Formula  Symmetry  System  Method  Remark  Result
monoclinic HfO<sub>2</sub>  -  nitrogen-on-oxygen substitution (N<sub>O</sub>), charge -1, on the O site with 4 Hf at 2.14 to 2.25 Å, atom: Hf with 6 O at 2.06 to 2.26 Å and 1 N at 2.12 Å, 2.1 Å from the defect  PBEsol ΔSCF on r2SCAN geometries  such values missed their lab check, which had only other elements; the frozen core may make Hf's shifts 10 to 20% too large  Hf 4f XPS chemical shift relative to the defect-free host -0.59 eV
TiO<sub>2</sub>(s)  P42/mnm  etch reaction TiO2(s) + 4 Hacac(g) → Ti(acac)4(g) + 2 H2O(g)  RPBE//r2SCAN+rVV10  only r2SCAN+rVV10 has a lab check's verdict  total reaction energy per atom removed 1.31 eV
amorphous In-Ga-Zn oxide (In:Ga:Zn = 2:1:1)  -  In atom (bonded to 5 O at 2.07 to 2.31 Å), defect-free, quenched sample 4  r2SCAN  such values missed their lab check, which had only other elements; a learned potential made the glass  indium-115 quadrupolar coupling C_Q -235 MHz; asymmetry η<sub>Q</sub> of the quadrupole coupling tensor 0.65
bare (110) face of NiAl  -  surface Ni atom (bonded to 6 Al and 4 Ni, and to Sn of the adsorbate; 0.2 Å below the adsorbate-free surface's top heavy atom) beside reacted SnCl4 (split into Cl3Sn (on Al and Ni) and Cl (on Al and Ni)), 1.08 nm⁻² coverage  r2SCAN+rVV10  other products may be lower  minimum Ni–Al bond length 2.39 Å; largest bonded Ni–Al distance 2.52 Å; minimum bond distance r<sub>min</sub>(Ni–Ni) 2.75 Å; largest bonded Ni–Ni distance 3.02 Å; bond length between surface Ni and adsorbate Sn 2.59 Å